First-principles data

At the r²SCAN+rVV10 shifted to the HSE06 gap level, BaCuTaSe4 (P21/m) shows an index of refraction at 589 nm for light polarized 8° from the c-axis of 2.88, a b-axis refractive index at 589 nm of 2.94 and an index of refraction at 589 nm approximately perpendicular to the bc-plane of 3.13.
According to r²SCAN shifted to the HSE06 gap, EuV2O6(IO3) (Pbcm) has a refractive index n along [100] at λ = 589 nm of 2.22, a b-axis refractive index at 589 nm of 2.17 and a refractive index n in the crystallographic c direction at λ = 589 nm of 2.10.
At the r²SCAN+rVV10 shifted to the HSE06 gap level, SnSb₄Se₇ (P2₁/m, monoclinic) shows a refractive index at 589 nm nearly normal to the ab plane of 4.05, a refractive index at 589 nm for light polarized at 4° to a of 5.34 and a b-axis refractive index at 589 nm of 6.08.
At the r²SCAN+rVV10 shifted to the HSE06 gap level, C₉H₁₄N₂O₆ (P2₁, monoclinic) shows a b-axis refractive index at 589 nm of 1.52, a refractive index at 589 nm for light polarized at 8° to a of 1.69 and a refractive index at 589 nm nearly normal to the ab plane of 1.72.
At the r²SCAN shifted to the HSE06 gap level, V₂Na₄O₇ (C2/m, monoclinic) shows an index of refraction at 589 nm for light polarized 37° from the c-axis of 1.76, a b-axis refractive index at 589 nm of 1.87 and a refractive index at 589 nm for light polarized at 29° to a of 1.88.
According to r²SCAN+U+rVV10 shifted to the HSE06 gap, MnCo₅MgO₁₂ (P1, triclinic) has a refractive index along c* at a wavelength of 589 nm of 2.39, a n(589 nm, E nearly ⊥ ac) of 3.07 and a refractive index n along [100] at λ = 589 nm of 3.09.
At the r²SCAN+rVV10 shifted to the HSE06 gap level, double perovskite AuAgCs₂Cl₆ (I4/mmm, tetragonal) shows a refractive index for 589 nm light polarised normal to the c axis of 1.39 and a refractive index n in the crystallographic c direction at λ = 589 nm of 2.10.
According to r²SCAN shifted to the HSE06 gap, CuCaP₂O₇ (P1̄, triclinic) has a refractive index along c* at a wavelength of 589 nm of 1.62, a refractive index at 589 nm for light polarized at 21° to a of 1.72 and a real part of the refractive index at 589 nm with the electric field 13° off the b axis of 1.74.